* gas-phase reaction Cu(P(CH3)3)Cp → Cu(P(CH3)3) + Cp: a collision-limit estimate on r²SCAN-D4//PBE0-D3(BJ) with Lindemann falloff (remark: not checked against measurements) upper bound on the rate constant as log10(k/s⁻¹), 300 °C, 100 Pa N$_{2}$ -13.0
* gas-phase reaction BH2N(C(CH3)(NCH3))(CH3) → BH2N(C(CH3)(N))(CH3) + CH3: a collision-limit estimate on PBE0-D3(BJ) with Lindemann falloff (remark: not checked against measurements) upper bound on the rate constant as log10(k/s⁻¹), 300 °C, 100 Pa N$_{2}$ -11.0
* gas-phase reaction Rh2Cl2(CO)4 → Rh2Cl2(CO)3 + CO: a collision-limit estimate on ωB97M-V//PBE0-D3(BJ) with Lindemann falloff (remark: not checked against measurements) upper bound on the rate constant as log10(k/s⁻¹), 300 °C, 100 Pa N$_{2}$ 0.6